Simulation summary

Crystal & Case & Method & Remark & Surface energy γ [J/m²] \\
\hline
CsCl-type IrSc(110) surface & 11.3 Å slab & LDA & doubtful: it includes the strain energy of another functional's geometry & 2.30 \\